When Zn2CoMnO4 [Pm] is calculated with r²SCAN+U, for one domain at 0 K, the magnitude of d33 along [001] is 14.0 pC/N.

When Pt2IrO6 [P42/mnm] is calculated with r2SCAN, the D_calc is 11.55 g/cm³, the cohesive energy per atom is 4.65 eV/atom and the total DOS at the Fermi energy is 0.136 per eV per atom.

We ran r2SCAN on SrGaO [C2/m] and found that its D_calc is 4.82 g/cm³, its energy relative to the most stable decomposition products is 102 meV/atom, its cohesive energy per atom is 4.39 eV/atom and its total DOS at the Fermi energy is 0.14 per eV per atom.

When Cu2MnSnO4 [P2/m] is calculated with r²SCAN+U, the calculated Eg (direct) is 0.67 eV.

When the (10-11) surface of LiCdBi [P63mc] is calculated with r²SCAN+D4 (remark: perhaps lowered by a distortion), the surface energy σ is 0.40 J m-2.

When InNbO3 [Pm-3m, No. 221] is calculated with r2SCAN, the mean atomic volume is 13.2 Å³ per atom.

We ran r2SCAN on Ti3Mn5Al [C2/m] and found that its bulk elastic modulus is 65 GPa.

We ran r²SCAN+U on Cu2MnTiO6 [P2/m, No. 10] (remark: the magnetic order is undecided) and found that its net spin moment is 0.00 μB per atom.

When MnFe3In4O12 [Pmma, No. 51] is calculated with LDA+U, the spin-spiral wave vector magnitude q from the generalized Bloch theorem is 225 ° per nm.

When Cr6Co3NiSi2C2 [R-3m, No. 166] is calculated with r2SCAN, the mean atomic volume is 10.6 Å³ per atom.

When CoPdCu6 [Fm-3m, No. 225] (double counting: fixed, bands: r2scan, kelvin: 600) is calculated with r²SCAN+DMFT at 600 K with a fixed double counting, paramagnetic, the calculated paramagnetic-phase band gap from dynamical mean-field theory is 0.0 eV, the maximum persistent local magnetic moment along one axis in the paramagnetic state (DMFT) is 1.32 Bohr magnetons and the largest DMFT instantaneous local moment m_inst along the spin quantisation axis is 1.69 Bohr magnetons.

When Ba2C3 [C2/m] is calculated with r2SCAN, the ΔHf is -0.10 eV/atom.

When GeNbO4 [P1, No. 1] is calculated with r2SCAN, the mean atomic volume is 13.1 Å³ per atom.

We ran PBEsol on AlTiMo3N6 [P6_322, No. 182] and found that its bulk elastic modulus is 286 GPa.

When Ca2Bi2(PO4)3Cl [P1, No. 1] is calculated with r²SCAN+rVV10 (remark: the crystal is unstable), the decomposition energy per O2 released is 4.08 eV per molecule.

We ran r²SCAN+U on Mg7VO8 [R-3m, No. 166] and found that its shear modulus μ is 131 GPa and its Young's modulus is 312 GPa.